r2SCAN on r2SCAN+rVV10 geometries gives a Si atom (in a molecule with no bond to the surface; bonded to 3 Cl and Si; one of 2 alike) of intact adsorbed Si2Cl6 on amorphous SiO2 with 4.1 OH per nm² (coverage 0.69 per nm²) (remark: one small patch, and a learned potential made the glass; the surface is metastable, as it has a lower form) a ground-state partial charge on Si from Bader analysis of 2.26 e, a Si Bader charge (core-hole state, incl. hole charge) of 1.40 e, a core-hole-induced increase in the adsorbate's Bader electron count (overestimates CT) of 0.05 and a full span of initial-state Si 2p3/2 XPS shifts within the set of like atoms (highest − lowest) of 0.11 eV.
r2SCAN on r2SCAN+rVV10 geometries predicts that a surface Si atom (bonded to 3 Si, and to Si of the adsorbate; level with the adsorbate-free surface's top heavy atom) beside the adsorbed product of the step Si-H* + Si(nPr)Cl3 → Si-Si(nPr)Cl2* + HCl on 2×1-reconstructed Si(100) slab with both atoms of every dimer singly H-terminated (0.85 nm⁻² coverage) (remark: the product may have lower forms) has a ground-state partial charge on Si from Bader analysis of 0.11 e and a Si Bader charge (core-hole state, incl. hole charge) of -1.48 e.
r2SCAN on r2SCAN+rVV10 geometries predicts that a surface Si atom (bonded to 3 Co and 2 Si, and to Cl and Ti of the adsorbate; 0.1 Å below the adsorbate-free surface's top heavy atom) beside reacted TiCl4 (split into Cl3Ti (on Co and Si) and Cl (on Co and Si)) on (111)-oriented CoSi2 with a bare surface ending in the atomic planes Si, Co, Si (0.91 nm⁻² coverage) (remark: other products may be lower) has a ground-state partial charge on Si from Bader analysis of 0.77 e and a Si Bader charge (core-hole state, incl. hole charge) of -0.16 e.
r2SCAN on r2SCAN+rVV10 geometries gives a surface Si atom (bonded to 4 N; 2.9 Å below the surface's top heavy atom; one of 6 alike) of (10-10) surface of β-Si3N4 with NH2 and NH coverages of 4.5 and 4.5 nm⁻² a ground-state partial charge on Si from Bader analysis of 3.08 e and a Si Bader charge (core-hole state, incl. hole charge) of 3.07 e.
r2SCAN on r2SCAN+rVV10 geometries predicts that a surface Si atom (bonded to H, 4 Ni and Si; 0.1 Å above the adsorbate-free surface's top heavy atom) beside reacted B2H6 (split into B2H5 (on Ni and Si) and H (on Si)) on bare, unpassivated NiSi(010) (space group No. 62, Pnma setting, b shortest) (0.89 nm⁻² coverage) (remark: the thin slab distorts; the surface is metastable, as it has a lower form; other products may be lower) has a ground-state partial charge on Si from Bader analysis of 0.84 e and a Si Bader charge (core-hole state, incl. hole charge) of -0.07 e.
r2SCAN predicts that interstitial C next to interstitial O in 4H-SiC (P63mc) (4H polytype, charge +2, on the C site with 4 Si at 1.88 to 1.90 Å) has a q_Bader(Si) for one atom 2.8 Å from the defect center of 2.84 e, an avg. Bader charge (3 C sites, 3.2 Å from defect center) of -2.70 e, a q_Bader(C) for one atom 3.3 Å from the defect center of -2.74 e, an avg. Bader charge (2 Si sites, 3.3 Å from defect center) of 2.74 e and an avg. Bader charge (2 C sites, 3.8 Å from defect center) of -2.75 e.